With HSE06 with spin–orbit coupling, we obtain for mobile electrons in elpasolite K2LiAlF6 a Seebeck coefficient at 300 K (doping 1e+18 per cm³) of -418 μV/K, a Seebeck coefficient at 300 K (doping 1e+19 per cm³) of -226 μV/K and a Seebeck coefficient at 300 K (doping 1e+20 per cm³) of -75 μV/K.
With HSE06 with spin–orbit coupling, we obtain for mobile electrons in Ba6TeSe3S2 (C2/m, monoclinic) a Seebeck coefficient at 300 K (doping 1e+18 per cm³) of -492 μV/K, a Seebeck coefficient at 300 K (doping 1e+19 per cm³) of -297 μV/K, a Seebeck coefficient at 300 K (doping 1e+20 per cm³) of -124 μV/K and a Seebeck coefficient at 300 K (doping 1e+21 per cm³) of -29 μV/K.